First-principles data

Within r²SCAN, carbon impurity at the Σ5 (310)[001] symmetric tilt boundary in fcc rhodium (1.09 solute atoms per nm²) (remark: this method missed its lab check) is found to have a ΔE_seg of the lowest-energy segregation site vs. the most stable bulk Rh site (negative = favourable) of -0.87 eV.